Calculated properties

crystal	space group	case	method	remark	total magnetic moment per atom [Bohr magnetons per atom]
Cu2FeSiS4	Pmn21	parallel (FM) spin order	HSE06	-	0.50
MnRh3Ga2	P-3m1	AFM ↑↓↑↓	r2SCAN	-	0.00
Ni2Cu	P-3m1	-1.5% (0001) biaxial strain	revTPSS	-	0.31
Mo2Ag3Co3	Amm2	uniaxial [010] strain of +3%	OFR2	-	0.37
MnIn2SnO6	R3	biaxially strained by +3% in the (10-10) plane, cell otherwise fixed	r2SCAN-L	-	0.50
MoTlOCl4	C2	uniaxial [001] strain of +1%	r2SCAN	-	0.14
VCd3	Pm-3m	uniaxial [110] strain of -1.5%, laterally clamped	BEEF-vdW	not the ground state	0.75
MnFe3	Pmma	+4.5% uniaxial strain along [100]	PBEsol	-	1.84
Ti5Cu6Al	Immm	-	PBEsol	-	0.30
LaCrCl2F4	I4/mmm	AFM, alternating (110) planes	PBE0	-	0.00
Ca2V3O8	C2/m	-0.75% (001) biaxial strain	LDA	-	0.23
CaInVF6	P312	-	optPBE-vdW	-	0.22